Calculated properties

DFT-r2SCAN predicts that Pd$_{3}$Ba$_{2}$ (Cmce, #64) has a formation energy of -0.63 eV per atom.

DFT-r2SCAN gives LiNa$_{7}$ (P4/mmm, #123) a formation energy of 0.01 eV per atom.